First-principles data

[r²SCAN] SrCaAl2Si2 in P-3m1: R(450 nm) = 44 %, R(550 nm) = 38 %, R(633 nm) = 28 %, R(650 nm) = 26 %
[r²SCAN] BaNi2As4 in Fddd: R(450 nm) = 43 %, R(550 nm) = 46 %, R(633 nm) = 47 %, R(650 nm) = 48 %
[r²SCAN] MgNi2As2 in C2/m: R(450 nm) = 46 %, R(550 nm) = 47 %, R(633 nm) = 49 %, R(650 nm) = 49 %
[r²SCAN] La2RuOsP2O2 in P-4m2: R(450 nm) = 36 %, R(550 nm) = 39 %, R(633 nm) = 47 %, R(650 nm) = 46 %
[r²SCAN] Mg3Cu8Ga in R3m: R(450 nm) = 63 %, R(550 nm) = 71 %, R(633 nm) = 69 %, R(650 nm) = 68 %
[r²SCAN] ZrTiTa2 in F-43m: R(450 nm) = 44 %, R(550 nm) = 41 %, R(633 nm) = 52 %, R(650 nm) = 55 %
[r²SCAN] ScZr5C6 in C2/m: R(450 nm) = 37 %, R(550 nm) = 44 %, R(633 nm) = 48 %, R(650 nm) = 49 %
[r²SCAN] CoNi2Pt in P4/mmm: R(450 nm) = 67 %, R(550 nm) = 68 %, R(633 nm) = 67 %, R(650 nm) = 66 %
[r²SCAN] SrAl2Si2 in P63/mmc: R(450 nm) = 50 %, R(550 nm) = 44 %, R(633 nm) = 42 %, R(650 nm) = 41 %
[r²SCAN] SrPd2Pt3 in P6/mmm: R(450 nm) = 63 %, R(550 nm) = 64 %, R(633 nm) = 64 %, R(650 nm) = 65 %
[r²SCAN] YbNiSi2 in Cmcm: R(450 nm) = 41 %, R(550 nm) = 43 %, R(633 nm) = 41 %, R(650 nm) = 43 %
[r2SCAN+rVV10] Ba8Bi4O3 in I4/mmm: R(450 nm) = 26 %, R(550 nm) = 27 %, R(633 nm) = 21 %, R(650 nm) = 20 %
[r2SCAN+rVV10] α-SnO in P4/nmm: R(450 nm) = 34 %, R(550 nm) = 31 %, R(633 nm) = 27 %, R(650 nm) = 27 %
[r²SCAN] Au5Zn4 in P63/mcm: R(450 nm) = 69 %, R(550 nm) = 72 %, R(633 nm) = 77 %, R(650 nm) = 77 %
[r²SCAN] Sc2GaAl3 in Pmm2: R(450 nm) = 52 %, R(550 nm) = 49 %, R(633 nm) = 54 %, R(650 nm) = 55 %
[r²SCAN] CaIrPd in Imma: R(450 nm) = 59 %, R(550 nm) = 61 %, R(633 nm) = 64 %, R(650 nm) = 65 %
[r²SCAN] Y6PtSe3S2 in C2/m: R(450 nm) = 18 %, R(550 nm) = 34 %, R(633 nm) = 48 %, R(650 nm) = 49 %
[r²SCAN] LaNi2Cu4 in I4/mmm: R(450 nm) = 50 %, R(550 nm) = 53 %, R(633 nm) = 54 %, R(650 nm) = 54 %
[r²SCAN] TaW2Mo in F-43m: R(450 nm) = 52 %, R(550 nm) = 52 %, R(633 nm) = 58 %, R(650 nm) = 60 %
[r²SCAN] Mg4FeRh5 in P4/mmm: R(450 nm) = 55 %, R(550 nm) = 54 %, R(633 nm) = 56 %, R(650 nm) = 57 %
[r²SCAN] TiPd5Al in P4/mmm: R(450 nm) = 69 %, R(550 nm) = 66 %, R(633 nm) = 61 %, R(650 nm) = 61 %
[r²SCAN] In3Ga5 in P4/mmm: R(450 nm) = 92 %, R(550 nm) = 93 %, R(633 nm) = 93 %, R(650 nm) = 93 %
[r²SCAN] Nb12ZnGa3 in Pmmm: R(450 nm) = 54 %, R(550 nm) = 59 %, R(633 nm) = 62 %, R(650 nm) = 61 %
[r²SCAN] Ag3Zn2Al in P4/mmm: R(450 nm) = 67 %, R(550 nm) = 64 %, R(633 nm) = 62 %, R(650 nm) = 62 %
[r²SCAN] Hf8Pd3Ag in P4/mmm: R(450 nm) = 53 %, R(550 nm) = 54 %, R(633 nm) = 58 %, R(650 nm) = 58 %
[r²SCAN] Co3Ir2 in C2/m: R(450 nm) = 65 %, R(550 nm) = 64 %, R(633 nm) = 64 %, R(650 nm) = 64 %
[r²SCAN] SrRu2Ga5 in Immm: R(450 nm) = 48 %, R(550 nm) = 55 %, R(633 nm) = 59 %, R(650 nm) = 60 %
[r²SCAN] LaRhPdSbAs in P4/nmm: R(450 nm) = 38 %, R(550 nm) = 42 %, R(633 nm) = 40 %, R(650 nm) = 41 %
[r²SCAN] YbFe2Si2 in I4/mmm: R(450 nm) = 38 %, R(550 nm) = 46 %, R(633 nm) = 51 %, R(650 nm) = 52 %
[r²SCAN] Sc6Rh5Ge in Immm: R(450 nm) = 31 %, R(550 nm) = 38 %, R(633 nm) = 52 %, R(650 nm) = 56 %
[r²SCAN] Ca3Pd4Sn2 in C2/m: R(450 nm) = 40 %, R(550 nm) = 52 %, R(633 nm) = 61 %, R(650 nm) = 63 %
[r²SCAN] La2Ni3AuSn4 in P-4m2: R(450 nm) = 41 %, R(550 nm) = 47 %, R(633 nm) = 50 %, R(650 nm) = 49 %